Computed values

formula, symmetry, system, theory, remark, result
CuInSiTe4, I-4, -, r2SCAN + spin-orbit coupling, "The undoped crystal's own electrons and holes change the coefficient by 10 μV/K or more up to 10¹⁸ per cm³ at 900 K, and the second set's often at heavier doping and lower temperature too. Those values hang on the gap, and on giving electrons and holes the same relaxation time. r2SCAN usually makes a gap too narrow. HSE06 gives these bands a gap of 1.51 eV", thermoelectric power of the undoped crystal at 600 K -97 μV/K; thermoelectric power of the undoped crystal at 900 K -123 μV/K
Ba3Ho2Cu2PtO10, C2/m, at 600 K, DFT (r2SCAN), -, phononic part of the thermal conductivity for heat flow along the crystallographic a axis 2.0 W/(m·K); κ_L along b 2.2 W/(m·K); c-axis lattice thermal conductivity 2.0 W/(m·K)
LaNiTeO6, C2, -, hybrid DFT (HSE06), -, high-frequency dielectric constant 4.24; refractive index (RI) 2.06; refractive index anisotropy (Δn) 0.262; R (below E_g) 0.120; electronic polarizability 14.7 Å³ per formula unit
Cu2HgSiS4, I-42m, -, DFT (r2SCAN), signs depend on the cell's orientation, piezoelectric charge coefficient d14 -15.0 pC/N; piezoelectric charge coefficient d36 -1.2 pC/N
BaSrCr2O8, R-3, hole carriers, HSE06 + spin-orbit coupling, -, Seebeck coefficient α for a doping density of 1e+18/cm³ at 600 K 849 μV/K; Seebeck coefficient α for a doping density of 1e+19/cm³ at 600 K 650 μV/K; Seebeck coefficient α for a doping density of 1e+20/cm³ at 600 K 452 μV/K; Seebeck coefficient α for a doping density of 1e+21/cm³ at 600 K 255 μV/K
monoclinic CaGe2O5, -, -, DFT (r2SCAN), -, highest phonon frequency ω_max 882 cm^-1; average phonon frequency 402 cm^-1; Debye temperature θ_D from the average phonon frequency 771 K; width of the widest forbidden frequency range between phonon bands 53 cm^-1; zero-point vibrational energy (ZPVE) 74.7 meV/atom; mass-specific isochoric heat capacity at 298 K 0.546 J g⁻¹ K⁻¹
NbV3O10, P-4m2, -, r2SCAN+rVV10, -, per cent change in a-axis length for a unit-cell volume change of 1 per cent 0.03; linear strain along c (%) per 1% increase in volume 0.94
C6H4Ag2N4, P21/c, electrons as charge carriers, HSE06 + spin-orbit coupling, -, Seebeck coefficient α for a doping density of 1e+18/cm³ at room temperature -593 μV/K; Seebeck coefficient α for a doping density of 1e+19/cm³ at room temperature -394 μV/K; Seebeck coefficient α for a doping density of 1e+20/cm³ at room temperature -197 μV/K; Seebeck coefficient α for a doping density of 1e+21/cm³ at room temperature -35 μV/K
Ag2B2Se3S, C2, electrons as charge carriers, r2SCAN + spin-orbit coupling, -, Seebeck coefficient α for a doping density of 1e+18/cm³ at room temperature -346 μV/K; Seebeck coefficient α for a doping density of 1e+19/cm³ at room temperature -164 μV/K; Seebeck coefficient α for a doping density of 1e+20/cm³ at room temperature -50 μV/K
stannite Cu2CdSiTe4, I-42m, -, r2SCAN+rVV10, -, pressure derivative of the highest mode frequency 7.8 cm-1/GPa; mode Grüneisen parameter of the highest-frequency phonon 1.25; minimum phonon Gruneisen parameter with a low-frequency cutoff of 50 cm-1 -0.2; volumetric elastic modulus 57 GPa
rock-salt TlBr, Fm-3m, -, r2SCAN+rVV10, -, mass-specific isochoric heat capacity at 298 K 0.174 J g⁻¹ K⁻¹
SnP2Se6, R3, -, DFT (r2SCAN), -, NLO coefficient d_powder 38.8 pm/V; maximum SHG coefficient d for parallel pump and harmonic polarizations 51.5 pm/V; Miller coefficient 0.102 pm/V
Ba3Sr3As4P2, P-62m, at 600 K, r2SCAN+rVV10, -, force from third-order IFCs as % of that from second-order IFCs at classical thermal displacements 30; percent of heat-carrying phonon scattering due to four-phonon processes 10; tunnelling contribution as a percentage of thermal conductivity 12
PbVO3, P4mm, -, r2SCAN+U and HSE06, signs depend on the cell's orientation, piezoelectric charge coefficient d15 17.5 pC/N; piezoelectric charge coefficient d31 -1.7 pC/N; piezoelectric charge coefficient d33 38.9 pC/N
Tl3AsS4 fangite, -, at 300 K, r2SCAN+rVV10, -, phonon thermal conductivity (κ_ph) 0.31 W/(m·K); κ_lat without phonon-isotope scattering 0.31 W/(m·K); lattice thermal conductivity at a grain size of 100 nm 0.28 W/(m·K); lattice heat diffusivity 0.22 mm²/s; ρc_v 1.43 MJ/(m³ K); anharmonic phonon linewidth as a percentage of phonon frequency (weighted by heat capacity) 6.9
IO3, P-1, -, r2SCAN and r2SCAN+rVV10, -, high-frequency dielectric constant 4.78; phonon contribution to the static permittivity 15.9; refractive index (RI) 2.19; refractive index anisotropy (Δn) 0.647; R (below E_g) 0.139; electronic polarizability 7.13 Å³ per formula unit